Calculated properties

amorphous phase of In-Ga-Zn-O with 3:2:1 cation stoichiometry, Zn atom (bonded to 4 O; to 5 O without the defect; 3.69 Å from the defect) at an O vacancy (charge 0; the missing O was bonded to 1 In, 2 Ga and 1 Zn; nearest metals In at 1.6 Å, Ga at 1.6 Å, Ga at 2.7 Å, Zn at 3.1 Å and Ga at 3.2 Å) | LAK on r2SCAN geometries (remark: such values missed their lab check; a learned potential made the glass; the structure isn't a minimum in HSE06) | ⁶⁷Zn NQCC (C_Q) 23.9 MHz
amorphous In-Zn oxide (In:Zn = 1:3), Zn atom (bonded to 5 O; to 4 O without the defect; 2.58 Å from the defect) at interstitial H (charge -1; as a hydroxyl; nearest metals In at 2.4 Å, In at 2.5 Å, Zn at 2.6 Å, Zn at 2.8 Å and In at 3.0 Å) | r2SCAN meta-GGA (remark: such values missed their lab check; a learned potential made the glass; it may ionize in a larger cell; metals trap two of the electrons, and in HSE06 such forms are almost never as stable as charge +1) | ⁶⁷Zn NQCC (C_Q) -22.2 MHz | electric field gradient asymmetry parameter 0.41
amorphous Ga-Zn-O with Ga:Zn = 1:5, Zn atom (bonded to 5 O; 3.54 Å from the defect) at interstitial H (charge +1; as a hydroxyl; nearest metals Zn at 2.4 Å, Zn at 2.5 Å, Zn at 2.5 Å, Zn at 2.6 Å and Zn at 2.8 Å) | HSE06 on r2SCAN geometries (remark: such values missed their lab check; a learned potential made the glass; includes a lasting rearrangement of the glass; the sign means little, as η is near 1) | ⁶⁷Zn NQCC (C_Q) -14.8 MHz
amorphous phase of In-Ga-Zn-O with 2:1:3 cation stoichiometry, Zn atom (bonded to 4 O; 3.69 Å from the defect) at an O vacancy (charge 0; the missing O was bonded to 1 In and 3 Zn; nearest metals In at 1.4 Å, Zn at 1.9 Å, Zn at 2.0 Å, Zn at 2.2 Å and Zn at 3.2 Å) | r2SCAN meta-GGA (remark: such values missed their lab check; a learned potential made the glass) | ⁶⁷Zn NQCC (C_Q) 25.3 MHz | electric field gradient asymmetry parameter 0.16
amorphous In-Ga-Zn oxide (In:Ga:Zn = 5:1:6), Zn atom (bonded to 5 O; 3.64 Å from the defect) at an O vacancy with one H 2.0 Å away (charge -1; as H on metal; the missing O was bonded to 1 In, 1 Ga and 1 Zn; the metals nearest to the vacant site are Zn at 1.6 Å, Ga at 1.7 Å, In at 2.3 Å, Zn at 3.4 Å and In at 3.4 Å) | LAK on r2SCAN geometries (remark: such values missed their lab check; a learned potential made the glass; it may ionize in a larger cell; metals trap two of the electrons, and in HSE06 such forms are almost never as stable as charge +1) | ⁶⁷Zn NQCC (C_Q) -24.0 MHz
amorphous Ga-Zn-O with Ga:Zn = 1:2, Zn atom (bonded to 4 O; 3.09 Å from the defect) at interstitial H (charge -1; as H on metal; nearest metals Ga at 1.6 Å, Zn at 2.9 Å, Zn at 3.1 Å, Ga at 3.2 Å and Zn at 3.4 Å) | HSE06 on r2SCAN geometries (remark: such values missed their lab check; a learned potential made the glass; usually not the lowest form at this charge) | ⁶⁷Zn NQCC (C_Q) -21.1 MHz
amorphous Ga-Zn oxide (Ga:Zn = 1:1), Zn atom (bonded to 5 O; to 4 O without the defect; 3.97 Å from the defect) at interstitial H (charge -1; as H on metal; nearest metals Zn at 1.6 Å, Zn at 1.7 Å, Ga at 3.2 Å, Ga at 3.2 Å and Ga at 3.5 Å) | r2SCAN meta-GGA (remark: such values missed their lab check; a learned potential made the glass; usually not the lowest form at this charge; includes a lasting rearrangement of the glass) | ⁶⁷Zn NQCC (C_Q) -20.8 MHz | electric field gradient asymmetry parameter 0.87
amorphous In-Zn oxide (In:Zn = 1:5), Zn atom (bonded to 4 O; 3.79 Å from the defect) at interstitial H (charge -1; as a hydroxyl; nearest metals Zn at 2.0 Å, Zn at 2.3 Å, Zn at 2.5 Å, Zn at 2.5 Å and Zn at 2.8 Å) | r2SCAN meta-GGA (remark: such values missed their lab check; a learned potential made the glass; it may ionize in a larger cell; metals trap two of the electrons, and in HSE06 such forms are almost never as stable as charge +1) | ⁶⁷Zn NQCC (C_Q) 23.9 MHz | electric field gradient asymmetry parameter 0.66
amorphous In-Zn-O with In:Zn = 1:2, Zn atom (neighbours O at 1.90, 1.92 and 1.96 Å; nearest metal Zn at 2.91 Å; 2.24 Å from the defect) at an O vacancy (charge +2; the missing O was bonded to 2 In and 2 Zn; nearest metals In at 2.2 Å, Zn at 2.2 Å, In at 2.3 Å, Zn at 2.8 Å and Zn at 3.4 Å) | r2SCAN meta-GGA (remark: such values missed their lab check; a learned potential made the glass) | ⁶⁷Zn NQCC (C_Q) 49.6 MHz | electric field gradient asymmetry parameter 0.43
amorphous In-Zn oxide (In:Zn = 2:1), Zn atom (bonded to 4 O; 2.49 Å from the defect) at interstitial H (charge -1; as a hydroxyl; nearest metals In at 2.5 Å, Zn at 2.5 Å, In at 2.6 Å, In at 2.7 Å and In at 3.0 Å) | r2SCAN meta-GGA (remark: such values missed their lab check; a learned potential made the glass; it may ionize in a larger cell; metals trap two of the electrons, and in HSE06 such forms are almost never as stable as charge +1) | ⁶⁷Zn NQCC (C_Q) 14.4 MHz | electric field gradient asymmetry parameter 0.66
amorphous In-Zn oxide (In:Zn = 1:1), Zn atom (bonded to 4 O; 3.71 Å from the defect) at an O vacancy holding one H (charge +1; as H on metal; the missing O was bonded to 1 In and 2 Zn; nearest metals Zn at 1.8 Å, Zn at 1.9 Å, In at 2.4 Å, In at 3.4 Å and Zn at 3.5 Å) | LAK on r2SCAN geometries (remark: such values missed their lab check; a learned potential made the glass) | ⁶⁷Zn NQCC (C_Q) 16.2 MHz